DFT-HSE06 gives UCaRbBr6 (P-31c) a theoretical band gap of 3.30 eV. DFT-HSE06 gives TaAg2KSe4 (Ama2) a theoretical band gap of 2.43 eV. DFT-HSE06 predicts that Na2ClF (P4/nmm) has a theoretical band gap of 6.47 eV. r2SCAN+rVV10 predicts that RbKBeI4 (P21/m) has a theoretical band gap of 4.52 eV. DFT-HSE06 gives ordered Sn0.2Ge0.8Te (Immm) a theoretical band gap of 0.24 eV. DFT-r2SCAN gives ZnIr6Sc5 (Immm) a theoretical band gap of 0.00 eV. DFT-HSE06 gives Na2MnO2 (C2/c) a theoretical band gap of 2.34 eV. DFT-HSE06 predicts that Mo2O4(P2O7) (Pnma) has a theoretical band gap of 4.22 eV.